1. a-InGaO (In:Ga = 1:2), Ga atom (neighbours O at 1.81, 1.84, 1.86 and 1.90 Å; nearest metal Ga at 2.70 Å; 3.43 Å from the defect) at an O vacancy (charge +2; the missing O was bonded to 1 In and 2 Ga; nearest metals Ga at 2.1 Å, In at 2.1 Å, Ga at 2.2 Å, Ga at 2.6 Å and Ga at 3.4 Å): HSE06 on r2SCAN geometries (remark: such values missed their lab check; a learned potential made the glass) NQCC C_Q for Ga-71 30.0 MHz, asymmetry ηQ of the quadrupole coupling tensor 0.30
2. the aqueous reaction HOCl + H16OSi10 (SMILES O[SiH]1[SiH]2[SiH2][SiH]3[SiH2][SiH]([SiH2]2)[SiH2][SiH]1[SiH2]3) → HCl + H16O2Si10 (SMILES O[Si]1(O)[SiH]2[SiH2][SiH]3[SiH2][SiH]([SiH2]2)[SiH2][SiH]1[SiH2]3), undissociated molecules at 1 mol/L in pure water, no explicit solvent: LC-ωPBE-D3(BJ)/SMD//B3LYP-D4 (remark: checked against only a few measurements) Gibbs free energy of reaction at 25 °C -352.2 kJ mol⁻¹
3. a-GaZnO (Ga:Zn = 5:1), Ga atom (bonded to 4 O; to 5 O without the defect; 3.86 Å from the defect) at interstitial H (charge -1; as a hydroxyl; nearest metals Ga at 2.4 Å, Ga at 2.5 Å, Ga at 2.8 Å, Ga at 3.0 Å and Ga at 3.2 Å): r²SCAN (remark: such values missed their lab check; a learned potential made the glass; metals trap two of the electrons; includes a lasting rearrangement of the glass) NQCC C_Q for Ga-71 37.7 MHz, asymmetry ηQ of the quadrupole coupling tensor 0.14
4. monoclinic HfO2 (space group P21/c), interstitial Ir, charge 0, spin 1/2, about C1 symmetry, nucleus: O with 3 Hf at 2.13 to 2.22 Å and 1 Ir at 2.15 Å, 2.15 Å from the atom with the most spin: HSE06 (remark: this charge is never the stable one) ¹⁷O A-tensor eigenvalue of smallest magnitude -24.4 MHz, ¹⁷O A-tensor eigenvalue of intermediate magnitude -24.9 MHz, ¹⁷O HFC principal value Aii (greatest in magnitude) -89.9 MHz, core-polarisation term of the isotropic ¹⁷O HFCC 18.1 MHz
5. Hf0.5Zr0.5O2:(Al,W) in the polar Pca2₁ phase, on 12.5% and 6.25% of cation sites respectively, stress-free, one quasi-random Hf13Zr13Al4W2O64 cell, uniform polarization reversal with the polar and spacer layers swapping roles: r2SCAN+rVV10 (remark: not checked against measurements; another path to the same state is lower) activation barrier for ferroelectric switching 14.8 meV per formula unit
6. amorphous indium gallium zinc oxide with an atomic ratio of In:Ga:Zn = 5:1:3, H atom (of a hydroxyl; nearest O at 1.042 and 1.46 Å; its O has In at 2.12 Å (which has 5 O), In at 2.25 Å (6 O), In at 2.44 Å (6 O)) at interstitial H (charge +1; as a hydroxyl; nearest metals In at 2.6 Å, In at 2.6 Å, In at 2.7 Å, In at 2.7 Å and In at 2.8 Å): r²SCAN (remark: such values missed their lab check, which had only other elements; a learned potential made the glass) ²H C_Q 0.112 MHz, asymmetry ηQ of the quadrupole coupling tensor 0.11
7. 1L-Ga2Te3 (α-In2Se3 type), lowest form kept from a search in a 1×2 cell, on the polar form's lattice, space group P1: r2SCAN+rVV10 (remark: not checked against measurements; the gap closes away from the polar form, so it's sensitive to the k-mesh; the polar form is unstable; only roughly relaxed, and may have returned to the polar or another known form) ΔE_tot w.r.t. the polar polymorph -158.00 meV per 5-atom cell
8. a-InZnO (In:Zn = 1:5), O atom (bonded to 1 In and 3 Zn; 3.71 Å from the defect) at an O vacancy holding one H (charge -1; as H on metal; the missing O was bonded to 1 In and 3 Zn; nearest metals Zn at 1.7 Å, Zn at 1.9 Å, In at 2.1 Å, Zn at 2.6 Å and Zn at 2.9 Å): LAK on r2SCAN geometries (remark: such values missed their lab check; a learned potential made the glass; it may ionize in a larger cell; metals trap two of the electrons, and in HSE06 such forms are almost never as stable as charge +1; the sign means little, as η is near 1) C_Q(¹⁷O) -2.33 MHz
9. alpha-aluminum(III) oxide, Mg(Al)–Zr(Al) center, in its lowest form at each charge: HSE06 (remark: not checked against measurements) defect relaxation volume in charge state +1 at EF = E_VBM 15.5 Å3, relaxation volume at charge +1, Fermi level at the bottom of the conduction band 23.7 Å3
10. hexagonal cobalt metal (space group P63/mmc), in uniaxial strain normal to (10-10), lateral lattice held: GGA-PBEsol (remark: past the first instability in PBEsol) tensile Cauchy stress σ at a strain of 15% 34.0 GPa, tensile Cauchy stress σ at a strain of 18% 36.1 GPa, tensile Cauchy stress σ at a strain of 21% 37.5 GPa, tensile Cauchy stress σ at a strain of 24% 38.3 GPa, tensile Cauchy stress σ at a strain of 27% 38.7 GPa, tensile Cauchy stress σ at a strain of 30% 38.7 GPa
11. CF3COOH adsorbed on bare monoclinic ZrO2(-111), coverage 0.75 per nm², intact: rev-vdW-DF2//r2SCAN+rVV10 (remark: not checked against measurements; at best metastable, as a reacted form is lower in r2SCAN+rVV10; a bond of the surface opens) binding energy to the surface (negative if bound) -1.81 eV
12. reaction Ni(CH2CHCH2)(Cp)* → Ni(CH2CHCH)(Cp)* + H* on Ni-terminated δ-Ni2Si(100) (axes b < a < c) precovered with 7.6 H per nm², 1.05 nm² cell: harmonic transition-state theory on rev-vdW-DF2 (remark: this method missed its lab check on clean surfaces' barriers; the layer rearranges into a higher form than its reference, and a lower one may exist; an adsorbate's ring lies on the surface, and has nearly left its metal; the barrier may be too high, as the path starts above the reactants' lowest state; may be too fast, as any rise to the separated fragments isn't counted) 200 °C forward rate constant, log10(k/s⁻¹) 3.6, 300 °C forward rate constant, log10(k/s⁻¹) 5.3, 400 °C forward rate constant, log10(k/s⁻¹) 6.4
13. clean Si(001)-(2×1) apart from the reaction site, reaction CH3* + H* → CH4(g) (recombinative desorption) at facing atoms of two dimer rows (Ge-CH3 and Ge-H), 2.36 nm² cell: r2SCAN+rVV10 (remark: not checked against measurements; a bare dimer is flat rather than buckled in some state; a state with two lone dangling bonds may have a lower, spin-polarized form; includes a rearrangement after desorption; its electronic state is in doubt) desorption energy of the gaseous product -0.33 eV
14. initially bare Au(111), after adsorbing 13.7 Cl per nm², removal of one surface atom as AuCl2(g), 0.87 nm² cell: rev-vdW-DF2//r2SCAN+rVV10 (remark: not checked against measurements; a rebuilt layer, which a real surface needn't reach; an upper bound) minimum removal energy over the sites sampled, any ligands coming from the surface 1.70 eV
15. the reaction (CH3)3CNH2* → CH3C(CH2)(CH3)NH2* + H* on Rh(111) precovered with 1.9 (EtCp) per nm², 1.57 nm² cell: harmonic transition-state theory on optB88-vdW//rev-vdW-DF2 (remark: the same calculation in rev-vdW-DF2 missed its lab check on clean surfaces' barriers; any barrier to entering the layer is left out; may be too fast, as any rise to the separated fragments isn't counted) log10 γ (reaction probability per gas-phase collision with the surface, no blocking by the layer, 300 °C) -1.5
16. hydroxylated α-cristobalite SiO2(101) (single silanols, 4.9 OH/nm²), O atom (in C5H5MgO3; bonded to C and O; accepting an H bond from O; one of 2 alike) of the adsorbed product of the step O-Mg(C5H5)* + O3 → O-Mg(C5H5O3)* (earlier: MgCp2 binds at O-H and loses Cp as CpH), coverage 0.61 per nm²: PBEsol ΔSCF on r2SCAN+rVV10 geometries (remark: not checked against measurements; the product may have lower forms; less sure, as electrons probably drifted into a level that the hole pulls down) O 1s core-level shift with respect to O bound to another O in gaseous O3 -3.46 eV
17. Si–N bond cleavage in the silicon nitride cluster model SiH(OH)2-NHSiH3 by two HF molecules in aqueous solution, 3 further explicit waters, etchant at 1 mol/L, its parts already together, associative path: LC-ωPBE-D3(BJ)/SMD//B3LYP-D4 (remark: this method missed its lab check; ωB97M-V's Si-N barriers are far below those from measured etch rates) free energy of activation ΔG_act (25 °C, max. rise from reactants or any prior minimum) 48.1 kJ mol⁻¹, log10(k_Eyring/s⁻¹) per bond at 25 °C with 1 mol/L pre-associated etchant 4.4
18. hydroxylated β-Ga2O3(010) facet with 5.8 terminal OH and 5.8 bridging OH per square nanometre, reaction O-H* + SiCl4 → O-SiCl3* + HCl (first ligand exchange), 1.37 nm² cell: r2SCAN+rVV10 (remark: other bonds change too) vibrational zero-point contribution to the energy barrier from the adsorbed state -0.06 eV
19. β-Si3N4(0001) with 6.0 NH2 and 6.0 NH per nm², band of the rock of NH2 bonded to Si (one mode per cell) at the reacting site after the step N-HfCl2(NH2)* + NH3 → N-HfCl(NH2)2* + HCl (earlier: HfCl4 binds at N-H and loses Cl as HCl, then NH3 replaces the grafted group's Cl with NH2, releasing HCl), 1.5 nm² cell: r2SCAN+rVV10 (remark: not checked against measurements; the product may have lower forms; less sure, as it couples to atoms that were held) IR intensity per cell with the field normal to the surface 0.0 km/mol
20. cubic nickel monoaluminide (space group Pm-3m), La diffusion via vacancies, on Ni's site, paired with a vacancy of Ni, rich limits set by the pure elements or spontaneous vacancies, ignoring other compounds: r²SCAN (remark: this method missed its lab check; may not be converged with the cell's size; diffusion in real samples may be far faster) diffusion activation energy at the equilibrium vacancy concentration under Ni-rich conditions 2.55 eV, diffusion activation energy at the equilibrium vacancy concentration under Al-rich conditions 1.50 eV
21. wurtzite CdSe (P63mc) with Al on 2.78% of the Cd sites (4.9×10²⁰ cm⁻³), periodic array of neutral dopants, at the undoped r2SCAN+rVV10 lattice, no spin-orbit coupling: r²SCAN (remark: the same calculation in HSE06 missed its lab check) computed band gap change of the undoped host at the same electron concentration in a jellium background -0.014 eV, blue shift of the absorption edge of the undoped host at the same electron concentration in jellium 1.230 eV, m*_opt (undoped host + jellium, same electron concentration) 0.332 m₀, unscreened free-carrier plasma energy of the undoped crystal with as many electrons and a uniform neutralising background 1.42 eV
22. gallium mononitride, Au(i) center, charge 0, spin 1/2, about C1 symmetry, nucleus: Au with 2 N at 1.99 to 2.04 Å and 5 Ga at 2.29 to 2.69 Å, part of the defect, 2.29 Å from the atom with the most spin: DD-PBE0 on HSE06 geometries (remark: transition-metal guests' couplings missed their lab check) isotropic HFCC of gold-197 12.8 MHz, gold-197 anisotropic hf parameter b (A∥ = a + 2b) 0.78 MHz
23. the reaction HfCp2(NH)Cl* → HfCp2Cl* + NH* on Hf/N-terminated HfN(100): harmonic transition-state theory on RPBE//rev-vdW-DF2 (remark: a lower path, on which other bonds change too, may exist; the barrier may be too low, as DFT didn't follow the whole path; the barrier may be far too high, as the path may not begin at the reactant's lowest pose) 200 °C forward rate constant, log10(k/s⁻¹) -5.2, 300 °C forward rate constant, log10(k/s⁻¹) -2.1, 400 °C forward rate constant, log10(k/s⁻¹) 0.1, common logarithm of the rate constant of the back reaction in s⁻¹ per site, at 300 °C and unit coverages 6.5
24. H2O attack and B-N bond breaking in B(NH2)(OH)-NHB(NH2)2 (cluster representing boron nitride), in water, 3 further explicit waters, in pure water, associative path: DLPNO-CCSD(T)/CBS//B3LYP-D4 plus ωB97M-V/SMD solvation (remark: this method missed its lab check) free energy of activation ΔG_act (25 °C, max. rise from reactants or any prior minimum) 94.1 kJ mol⁻¹, log₁₀(k_TST/s⁻¹) per bond (pure H₂O, 25 °C) -3.7